Computed values

| compound | space group | method | remark | result |
|---|---|---|---|---|
| Sr2VS4 | Pnn2 | r²SCAN+rVV10 | - | net magnetization 0.14 μB/atom |
| Y4RhTeSe2 | P2/m, no. 10 | r²SCAN+rVV10 | - | avg. Bader charge (Y) 1.71 e; avg. Bader charge (Rh) -2.31 e; avg. Bader charge (Te) -1.47 e; avg. Bader charge (Se) -1.53 e |
| Ba2AuBi5 | I4mm, no. 107 | r²SCAN+rVV10 | - | number of electrons in occupied 6p states per Bi atom 3.6; occupied Bi 6p band center relative to the Fermi level -2.34 eV |
| LaB2C2 | P4/mbm, no. 127 | r2SCAN meta-GGA | - | hyperbolic bandwidth 0.00 eV; interband ε2 averaged over 800–2500 nm 4.0 |
| HgCdNiF6 | P-31c, no. 163 | r²SCAN+U | - | conduction-band effective mass parallel to the ab plane 0.47 m0; me* along c 0.53 m0 |
| Li4Be3(PO4)3Br | P-43n | r2SCAN meta-GGA | - | modulus of elasticity in shear 46.7 GPa; E-modulus 116 GPa; Poisson ratio 0.24; D_calc 2.65 g/cm³; incompressibility K 73.3 GPa; universal elastic anisotropy (AU) 0.17 |
| NaCa2PuBr8 | P2/m, no. 10 | HSE06 hybrid DFT | - | calculated lowest direct bandgap 3.43 eV |
| CaThGa3 | Cmcm | r2SCAN meta-GGA | - | cell volume per atom 23.7 Å^3/atom |
| Ca2InGaTe5 | Cmc21, no. 36 | r²SCAN+rVV10 | - | pressure coefficient of the band gap dE_g/dP -36.8 meV/GPa; calculated volume deformation potential of the band gap aV 1.30 eV; calculated aV (lowest direct gap) 0.88 eV; incompressibility K 35.4 GPa |
| K2Th2S5 | Cmce, no. 64 | r²SCAN+rVV10 | - | cell volume per atom 26.1 Å^3/atom |
| Cs2Rb2P2O7 | C2/m | r²SCAN shifted to the HSE06 gap | - | static index of refraction (electronic only) 1.60; optical dielectric constant 2.56; refractive index at 589 nm 1.61; static electronic birefringence 0.011; birefringence (λ = 589 nm) 0.011; Abbe number 71 |
| RbBe2MnCl8 | P-1 | r²SCAN+U+rVV10 | - | me* (10° from [111]) 1.2 m0; me* (11° from [10−1]) 2.0 m0; conduction-band effective mass 22° off the ac-plane normal 6.2 m0 |
| K3Ce3MgS8 | R-3m, no. 166 | r²SCAN+rVV10 | - | DOS(EF) 0.91 per eV per atom |
| Cr5As | C2/m, no. 12 | r2SCAN meta-GGA | - | Bader volume averaged over Cr sites 13.1 Å3; Bader volume averaged over As sites 19.3 Å3 |
| C7H15NO10Zn | P-1, no. 2 | r²SCAN+rVV10 | - | number of electrons in occupied 2p states per N atom 3.6; barycentre of the filled part of the N 2p band referenced to the valence band edge Ev -4.06 eV; number of electrons in occupied 1s states per H atom 0.4; barycentre of the filled part of the H 1s band referenced to the valence band edge Ev -6.41 eV; number of electrons in occupied 3d states per Zn atom 10; barycentre of the filled part of the Zn 3d band referenced to the valence band edge Ev -3.46 eV |
| Cu2Si2As3P | C2 | r2SCAN meta-GGA | - | DOS(EF) 0.51 per eV per atom |
| RbCaNbS4 | P21/m, no. 11 | r²SCAN + spin-orbit coupling | - | magnitude of the valence-band spin splitting 0.00 meV; coefficient α of the SOC-induced valence-band spin splitting 0.00 eV Å; energy separation of the spin-split conduction bands 0.00 meV; spin-splitting parameter α of the conduction band 0.00 eV Å |
| YAgTe2 | P21/c, no. 14 | r²SCAN+rVV10 shifted to the HSE06 gap | - | refractive index for 589 nm light polarised at an angle of 29° to the a-axis 3.59; refractive index at 589 nm at 27° to the c axis 3.81; refractive index along the b axis at 589 nm 4.05 |
| Y4RuAg3 | P4/mmm, no. 123 | r2SCAN meta-GGA | - | plasma frequency 4.64 eV; rms Fermi velocity ⟨v_F²⟩^(1/2) 5.38 ×10⁵ m/s; resistivity–mean free path product (ρλ) 13.2 ×10⁻¹⁶ Ω m²; lowest Drude plasma frequency 4.41 eV; maximum plasma energy ħω_p 5.07 eV; resistivity–mean free path product along the best axis 12.2 ×10⁻¹⁶ Ω m² |
| SrPdAl4 | Cmcm, no. 63 | r2SCAN meta-GGA | - | hyperbolic bandwidth 0.00 eV; interband ε2 averaged over 800–2500 nm 43 |
| Ba2Pt5P | I4mm, no. 107 | r2SCAN meta-GGA | - | avg. Bader charge (Ba) 1.32 e; avg. Bader charge (Pt) -0.55 e; avg. Bader charge (P) 0.12 e |
| RbNaLi6Si2O8 | C2/m | r2SCAN meta-GGA | - | bulk modulus 72 GPa |
| NaHg2F8 | C2/m, no. 12 | r²SCAN+rVV10 | - | density of states at the Fermi level with spin-orbit coupling 0.31 per eV per atom |
| Fr2RbBr3 | P-3m1, no. 164 | r²SCAN+rVV10 | - | conduction-band effective mass 0.36 m0 |
| silica | P-1, no. 2 | r2SCAN meta-GGA | - | energy separation between the two highest valence bands 0.00 eV |
| Na2Pb(SeO4)2 | R-3m, no. 166 | r2SCAN meta-GGA | - | conduction-band effective mass 0.62 m0 |
| C18H26Lu2N2O20 | P-1, no. 2 | r²SCAN+rVV10 | - | elastic stiffness constant C44 7.4 GPa; elastic stiffness constant C55 18.5 GPa; elastic stiffness constant C66 10.1 GPa; elastic stiffness constant C14 -4.2 GPa; elastic stiffness constant C15 11.8 GPa; elastic stiffness constant C16 4.0 GPa |
| CrTe2 | Cmce | r²SCAN+rVV10 | elastically unstable | D_calc 6.40 g/cm³ |
| La2Rh3AgSb4 | P-4m2, no. 115 | r2SCAN meta-GGA | - | E_form -0.85 eV atom⁻¹ |
| LaIrF6 | P-31c | r²SCAN shifted to the HSE06 gap + spin-orbit coupling | - | refractive index perpendicular to the c axis at 589 nm 1.60; refractive index nc at 589 nm 1.63 |
| C4H4BaO6 | P212121 | r²SCAN+rVV10 | - | pressure coefficient of the band gap dE_g/dP -11.2 meV/GPa; calculated volume deformation potential of the band gap aV 0.47 eV; calculated aV (lowest direct gap) 0.64 eV; incompressibility K 41.9 GPa |
| Ag6ZnIn2 | P42/mnm | r2SCAN meta-GGA | - | plasma frequency 7.58 eV; rms Fermi velocity ⟨v_F²⟩^(1/2) 12.1 ×10⁵ m/s; resistivity–mean free path product (ρλ) 10.7 ×10⁻¹⁶ Ω m²; lowest Drude plasma frequency 7.55 eV; maximum plasma energy ħω_p 7.59 eV; resistivity–mean free path product along the best axis 10.7 ×10⁻¹⁶ Ω m² |